## Ti₃Zn₂Ga (P4/mmm)
DFT-r2SCAN results
lattice constant a: 2.813 Å
lattice constant c: 11.56 Å
density: 6.244 g/cm³
mean distance to the nearest neighbour: 2.766 Å